Simulation summary

r²SCANh run on Heusler Ru2TiSn finished: formation energy = -0.78 eV per atom
r²SCAN run on trigonal Rb3Bi2F9 (P-3m1) finished: formation energy = -2.69 eV per atom
r²SCAN+rVV10 run on orthorhombic Mg2BeSe3 (Cmc2_1) finished: formation energy = -1.25 eV per atom
r²SCAN run on tetragonal UPt2Cd2 (I4/mmm) finished: formation energy = -0.52 eV per atom